r2SCAN ΔSCF on r2SCAN+rVV10 geometries gives a surface In atom (bonded to 3 P, and to O of the adsorbate; 0.4 Å below the adsorbate-free surface's top heavy atom) beside reacted H2O2 (split into O (on P) and H2O (on In)) on pristine InP(110) (θ = 0.68 nm⁻²) (remark: its lab check passed, but had no case like this; other products may be lower) an E$_{B}$(In 3d5/2) − E$_{B}$(substrate In 3d5/2) of -0.02 eV, an initial-state part of BE(In 3d5/2) − BE(substrate In 3d5/2) of -0.31 eV and a relaxation contribution to the In 3d5/2 chemical shift with respect to the substrate peak of 0.29 eV.